Calculated properties

NaMg2Au [Fm-3m] by r2SCAN meta-GGA => min. plasma freq. over all directions 6.97 eV, max. eigenvalue of the ωp tensor 6.97 eV, root mean square Fermi velocity 10.29 10⁵ m/s, resistivity × mean free path (ρλ) 10.8 10⁻¹⁶ Ω m², product of bulk resistivity and mean free path along the most favourable axis 10.8 10⁻¹⁶ Ω m², highest ρλ among the transport axes 10.8 10⁻¹⁶ Ω m²
PdBe4Zn [P63mc] by r2SCAN meta-GGA => min. plasma freq. over all directions 1.86 eV, max. eigenvalue of the ωp tensor 2.19 eV, root mean square Fermi velocity 3.00 10⁵ m/s, resistivity × mean free path (ρλ) 50.3 10⁻¹⁶ Ω m², product of bulk resistivity and mean free path along the most favourable axis 42.0 10⁻¹⁶ Ω m², highest ρλ among the transport axes 55.8 10⁻¹⁶ Ω m²
Li4ZnAl3 [R3m] by r2SCAN meta-GGA => min. plasma freq. over all directions 5.24 eV, max. eigenvalue of the ωp tensor 5.27 eV, root mean square Fermi velocity 9.57 10⁵ m/s, resistivity × mean free path (ρλ) 17.8 10⁻¹⁶ Ω m², product of bulk resistivity and mean free path along the most favourable axis 17.6 10⁻¹⁶ Ω m², highest ρλ among the transport axes 18.1 10⁻¹⁶ Ω m²
MgIrGa2 [P42/mnm] by DFT (PBE) => min. plasma freq. over all directions 2.12 eV, max. eigenvalue of the ωp tensor 2.16 eV, root mean square Fermi velocity 3.32 10⁵ m/s, resistivity × mean free path (ρλ) 48.0 10⁻¹⁶ Ω m², product of bulk resistivity and mean free path along the most favourable axis 42.4 10⁻¹⁶ Ω m², highest ρλ among the transport axes 51.5 10⁻¹⁶ Ω m²
ZrCl [R-3m] by r2SCAN meta-GGA => min. plasma freq. over all directions 0.10 eV, max. eigenvalue of the ωp tensor 1.18 eV, root mean square Fermi velocity 1.85 10⁵ m/s, resistivity × mean free path (ρλ) 111.5 10⁻¹⁶ Ω m², product of bulk resistivity and mean free path along the most favourable axis 75.0 10⁻¹⁶ Ω m², current spin polarization P (majority minus minority) 0.0 %
SrInSn [P63mc] by DFT (PBE) => min. plasma freq. over all directions 2.22 eV, max. eigenvalue of the ωp tensor 4.68 eV, root mean square Fermi velocity 6.93 10⁵ m/s, resistivity × mean free path (ρλ) 32.5 10⁻¹⁶ Ω m², product of bulk resistivity and mean free path along the most favourable axis 16.2 10⁻¹⁶ Ω m², highest ρλ among the transport axes 65.1 10⁻¹⁶ Ω m²
BaHgSi [P63/mmc] by r2SCAN meta-GGA => min. plasma freq. over all directions 1.09 eV, max. eigenvalue of the ωp tensor 2.10 eV, root mean square Fermi velocity 4.55 10⁵ m/s, resistivity × mean free path (ρλ) 69.3 10⁻¹⁶ Ω m², product of bulk resistivity and mean free path along the most favourable axis 54.8 10⁻¹⁶ Ω m², highest ρλ among the transport axes 146.9 10⁻¹⁶ Ω m²
Sc3Zr [P63/mmc] by DFT (PBEsol) => min. plasma freq. over all directions 2.34 eV, max. eigenvalue of the ωp tensor 3.86 eV, root mean square Fermi velocity 1.95 10⁵ m/s, resistivity × mean free path (ρλ) 12.1 10⁻¹⁶ Ω m², product of bulk resistivity and mean free path along the most favourable axis 7.1 10⁻¹⁶ Ω m², highest ρλ among the transport axes 18.7 10⁻¹⁶ Ω m²